DFT results

crystal; symmetry; functional; remark; ΔE_f [eV atom⁻¹]
Hg2Zn3Se3Te2; Cm; LDA; doubtful: it includes the strain energy of another functional's geometry; -0.28
Sc2GeTe4; Fd-3m; LDA; -; -0.84
YbPo; Fm-3m; HSE06; doubtful: it includes the strain energy of another functional's geometry; -1.53
K2TeAt6; I4/m; OFR2; doubtful: it includes the strain energy of another functional's geometry; -0.86